Computed values

At the r2SCAN level, Ca3Pd3Pt in No. 63 shows an average Ca Bader charge of 1.37 e, an average Pd Bader charge of -1.01 e and an average Pt Bader charge of -1.09 e. According to r2SCAN, Cs3LaSb2O6 in No. 164 has a calculated Eg^dir (with SOC) of 3.37 eV. According to r2SCAN, Y4C2F in Imma has an average C Bader charge of -2.38 e and an average F Bader charge of -0.94 e. At the r2SCAN level, Sr3LaAl3TaO12 in Amm2 shows a plasma frequency of 1.29 eV, a root-mean-square Fermi velocity of 1.70 ×10⁵ m/s, an electrical resistivity times electron MFP of 54.1 ×10⁻¹⁶ Ω m², a minimum plasma frequency of 1.24 eV, a highest plasma frequency ωp in any direction of 1.36 eV and a ρ × λ (best axis) of 49.8 ×10⁻¹⁶ Ω m². According to r2SCAN+rVV10, CsBaPTe4 in No. 11 has a calculated smallest valence-to-conduction band separation at the same k-point of 0.42 eV and a calculated Eg (with SOC) of 0.46 eV. At the r2SCAN+U level, LiNpBr6 in R-3 shows a hull distance of 91 meV/atom and a ρ of 4.75 g/cm³. At the r2SCAN+rVV10 level, RbKAuSb in Ama2 shows a hull distance of 6 meV/atom, an E_coh of 2.66 eV per atom, a ρ of 5.29 g/cm³ and a ΔHf (incl. SOC) of -0.567 eV per atom. At the r2SCAN level, Hf3Mn8Ga in No. 156 shows a formation energy from the elements of -0.1 eV per atom.